{"compound": "6H-A phase of Ba₃NiSb₂O₉", "method": "r2SCAN+U shifted to the HSE06 gap", "direct-transition absorption onset at α = 1 × 10⁴ cm⁻¹ [eV]": 4.75, "theoretical blueshift of the absorption onset from the bandgap [eV]": 0.38, "direct-transition absorption onset at α = 10 × 10⁴ cm⁻¹ [eV]": 5.08, "optical absorption coefficient for vertical transitions at a wavelength of 589 nm [per μm]": 0.00, "photovoltaic efficiency limit of a 0.5 μm film from direct optical transitions [%]": 0.0}
{"compound": "HfVGe", "space_group": "P4/nmm, tetragonal", "method": "r²SCAN", "mean Hf Bader volume [Å^3]": 15.5, "mean V Bader volume [Å^3]": 12.3, "mean Ge Bader volume [Å^3]": 21.6}